TiNi2 (#71); r²SCAN; formation energy from the elements: -0.39 eV/atom
TiV2C2 (#166); PET-OMAD-S (machine-learned potential); formation energy from the elements: -0.70 eV/atom
PtTe (#84); r²SCAN; formation energy from the elements: -0.34 eV/atom
Cd2PbSiSb4 (#121); r²SCAN; formation energy from the elements: 0.03 eV/atom
WRuCoAl9 (R3); r²SCAN (remark: doubtful: it includes the strain energy of another functional's geometry); formation energy from the elements: -0.27 eV/atom
AgCu3Al6 (#156); r²SCAN; formation energy from the elements: -0.12 eV/atom
Nb4Ru5Ag (#12); r²SCAN; formation energy from the elements: -0.15 eV/atom
MgMoIr2 (#123); PET-MAD-S 1.6 (machine-learned potential); formation energy from the elements: -0.31 eV/atom
HgSnBi2 (#221); r²SCAN; formation energy from the elements: 0.20 eV/atom
Rb2TlPO4 (Imm2); MACE-MPA-0 (machine-learned potential); formation energy from the elements: -2.07 eV/atom
Ca2Pd3As (#166); r²SCAN; formation energy from the elements: -0.82 eV/atom
Sc3Hf2N4 (#166); N12; formation energy from the elements: -1.61 eV/atom
Co8BC3 (C2/m), spins ferromagnetic; PBEsol; formation energy from the elements: 0.00 eV/atom
HfTiTa2Si4 (#47); MACE-MPA-0 (machine-learned potential); formation energy from the elements: -0.34 eV/atom
Hf3SnC2 MAX phase; PBEsol; formation energy from the elements: -0.96 eV/atom
Mo3Rh2Cu3 (R32); SCAN (remark: doubtful: it includes the strain energy of another functional's geometry); formation energy from the elements: 0.16 eV/atom
sillenite-type Bi12TiO20; PBEsol; formation energy from the elements: -1.43 eV/atom
NiSn8 (#189); HSE06; formation energy from the elements: 0.07 eV/atom
Ag2FeSe2O6 (R-3m); HSE06 (remark: not the ground state; doubtful: it includes the strain energy of another functional's geometry); formation energy from the elements: -0.75 eV/atom
TiBi (#198); PET-OMAD-S (machine-learned potential); formation energy from the elements: -0.24 eV/atom
CdZn3Se4 (P-4m2); HSE06; formation energy from the elements: -0.83 eV/atom
CrIn (#227); r²SCAN; formation energy from the elements: 0.21 eV/atom
W2CoNiSi2 (#166); MS-PBEl (remark: doubtful: it includes the strain energy of another functional's geometry); formation energy from the elements: 0.22 eV/atom
FeCo3Ni3 (#176); r²SCAN; formation energy from the elements: -0.06 eV/atom
Nb4WCr3N4 (Amm2); HSE06; formation energy from the elements: -0.60 eV/atom
Mg2PbH6 (#162); HSE06; formation energy from the elements: 0.05 eV/atom
Sc5Pt4Hg (#123); r²SCAN; formation energy from the elements: -1.16 eV/atom
Sr2NiAu (P63/mmc); HSE06; formation energy from the elements: -0.30 eV/atom
Pd3Ag2Sb (#65); r²SCAN; formation energy from the elements: -0.23 eV/atom
Cu3AuS2 (#155); PBEsol; formation energy from the elements: -0.08 eV/atom
HfCo6Ge6 (P6/mmm); PBEsol; formation energy from the elements: -0.39 eV/atom
Cs2LiFeC6N6 (#225); LDA (remark: doubtful: it includes the strain energy of another functional's geometry); formation energy from the elements: -0.16 eV/atom